DFT results

tetragonal MgPd₁₄Bi (space group P4/mmm, no. 123); r²SCAN; ω_p 3.47 eV; Fermi velocity v_F (rms) 2.53 ×10⁵ m/s; λ × ρ_0 11.7 ×10⁻¹⁶ Ω m²; lowest Drude plasma frequency 3.20 eV; largest intraband plasma frequency 3.60 eV; electrical resistivity times electron mean free path (ρ·λ) for transport along the best axis 11.1 ×10⁻¹⁶ Ω m²
monoclinic Ni₈Si₂P (space group C2/m, no. 12); r²SCAN; maximum ρλ over the transport axes 28.8 ×10⁻¹⁶ Ω m²